Calculated properties

According to RPBE, a neutral interstitial H atom in half-Heusler CoZrSb in No. 216 (24-atom host supercell, chemical potentials taken from the elemental phases) (remark: doubtful: it includes the strain energy of another functional's geometry) has a ΔE<sub>f</sub> of 1.43 eV.
At the r2SCAN level, an In atom occupying a Sn lattice site in monoclinic ordered Sn<sub>0.5</sub>Ge<sub>0.5</sub>Te in No. 8 (1/9 substitution) (remark: doubtful: the cells may differ in a second way, such as a distortion that only some of them made, so their differences needn't come from the stated change) shows a cell parameter a of 7.913 angstrom, a lattice constant b of 4.305 angstrom, a lattice parameter c of 7.573 angstrom, a ⟨d<sub>NN</sub>⟩ (dopant site, 6-fold coordination) of 3.184 angstrom and a relative change in mean atomic volume of -0.841 %.
According to PBE, Li substituting for Cu in W2CuAl5 in Cmmm (under +1.6% of biaxial strain in the (110) plane, 1 in 4) has a mean density of states in a window of roughly ±0.4 eV centred on E<sub>F</sub> of 0.191 states/eV per atom.
According to PBE, C49 hafnium disilicide has a mean density of states in a window of roughly ±0.4 eV centred on E<sub>F</sub> of 0.236 states/eV per atom.
According to BLYP, the (100) surface of CoNbO4 in C2/m (5.8 Å film) has an EA of 6.48 eV.
At the HSE06 level, the (001) surface of MnWO4 in P2/c (10.0 Å film) shows an EA of 4.03 eV.
According to LDA, a 2D sheet of skippenite (Bi<sub>2</sub>Se<sub>2</sub>Te) (1 ML) has an EA of 4.99 eV.
According to PBEsol, the (10-10) trigonal hafnium titanium nitride HfTi<sub>2</sub>N<sub>3</sub> surface in No. 164 (5.3 Å thick) has a work function φ of 4.13 eV.
At the PBE level, the (1 0 0) orthorhombic platinum germanide Pt<sub>3</sub>Ge<sub>2</sub> surface in No. 63 (7.1 Å thick) shows a ⟨d<sub>NN</sub>⟩ of 2.509 angstrom, a film thickness t from the outermost nuclear positions of 5.258 angstrom and a shortest interatomic distance of 2.455 angstrom.
At the vdW-DF-cx level, the (0 1 0) monoclinic Co-Ag-Cu compound Co<sub>2</sub>AgCu surface in No. 8 (5.2 Å thick) shows a work function φ of 4.22 eV.
At the HSE06 level, the (11-20) rhombohedral ordered PbS<sub>0.5</sub>Se<sub>0.5</sub> surface in No. 166 (4.2 Å thick) shows a valence band maximum below the vacuum level of 5.23 eV.
At the HSE06@PBE level, a sheet of In2SeS in P63mc (1 layer) (remark: doubtful) shows a valence band maximum below the vacuum level of 6.78 eV.